DFT results

NbWS2Te2, neutral S-on-Te antisite (next to 2 Nb and 1 W) in a sheet, supercell size: 36 atoms by SOGGA => density of states within about 0.4 eV of the Fermi energy 0.516 states/eV per atom
monoclinic CdHg4Se2Te3 (#8) by r2SCAN => mean atomic volume 33.1 A^3/atom
(100) orthorhombic YScSb2 surface (#59), 8.4 Å thick layer by r²SCAN+rVV10 => workfunction 4.13 eV
Fe4Cu3CdO12 (Im-3), neutral Fe vacancy, 40-atom cell, from the pure elements by GAM (remark: doubtful: it includes the strain energy of another functional's geometry) => energy of formation 4.76 eV
tetragonal RbMnCl2Br (#140), neutral Br monovacancy, supercell size: 30 atoms by r²SCANh (remark: doubtful) => total magnetic moment per cell 0.000 μ_B, largest atomic spin magnetic moment 4.514 μ_B
Zr2Ta2MoC5 (C2/m), neutral Mo-on-Ta antisite, 30-atom cell, from the pure elements by r2SCAN => energy of formation 1.58 eV
rhombohedral HfTaVC2 (#160), C-site Si (next to 3 Ta and 3 V), 1 of 14 replaced by TM => density of states within about 0.4 eV of the Fermi energy 0.487 states/eV per atom
monoclinic Sr4N2FBr (#12) by HSE06 => lattice parameter a 3.853 Å, unit cell dimension c 40.58 Å, crystallographic density Dx 4.560 g cm⁻³, average nearest-neighbour interatomic distance 2.705 Å, average distance from Sr to its 3 nearest neighbors 2.599 Å
monoclinic MgPb3S3Se (#8) by HSE06 => formation energy from the elements -0.78 eV atom⁻¹
Pd2Al (Pnma), (100) surface, 10.8 Å film by PBEsol => calculated band gap Eg 0.00 eV
Sc2Pt5Zn (Pbam), (100) surface, 13.9 Å film by r2SCAN => average nearest-neighbour interatomic distance 2.665 Å, film thickness (nucleus to nucleus) 13.27 Å, closest atom–atom distance 2.529 Å
monoclinic WMoS3Se (#8) by r²SCAN+D3(BJ) => mean interlayer d-spacing 6.280 Å
tetragonal ZrNbNi2Si4 (#99) by PBEsol => calculated band gap Eg 0.00 eV
Si2Te3, neutral Si monovacancy (4-fold site) in a sheet, silicon-rich, 30 atoms/cell by PET-OMat-S (machine-learned potential) => energy of formation 0.31 eV
tetragonal Mn4N3 (#139) by optB86b-vdW => density of states within about 0.4 eV of the Fermi energy 0.569 states/eV per atom, DOS spin polarization near EF 33.87 %, largest atomic spin magnetic moment 3.120 μ_B
Ba3Ga2Si2 (Immm), neutral Si vacancy, 35-atom cell, from the pure elements by r2SCAN => energy of formation 1.98 eV
(110) cubic TiMnPtAl surface (#216), 8.5 Å thick layer by HISS (remark: doubtful) => magnetization M 0.50 μ_B/atom
(11-20) trigonal RuTlTeO6 surface (#149), 5.3 Å thick layer by r2SCAN => magnetization M 0.08 μ_B/atom
(110) cubic SrLaAuGe surface (#216), 7.9 Å thick layer by PET-OMat-S (machine-learned potential) => E_surf 0.58 J m⁻²
orthorhombic MgSc3Pt2 (#26), neutral Pt monovacancy (next to 4 Mg and 5 Sc), supercell size: 24 atoms by PBEsol => density of states within about 0.4 eV of the Fermi energy 0.915 states/eV per atom
tetragonal BaYIn2 (#123) by LDA => density of states within about 0.2 eV of the Fermi energy 0.725 states/eV per atom, ⟨vF⟩ 4.178 10⁵ m/s
tetragonal Ti9TaPd17 (#107) by MS-B86bl => density of states within about 0.4 eV of the Fermi energy 0.674 states/eV per atom
monoclinic Cu4MnTeSe3 (#8) by r2SCAN => magnetization M 0.37 μ_B/atom
tetragonal W5Mo (#123) by MS0 (remark: doubtful: it includes the strain energy of another functional's geometry) => formation energy from the elements 0.00 eV atom⁻¹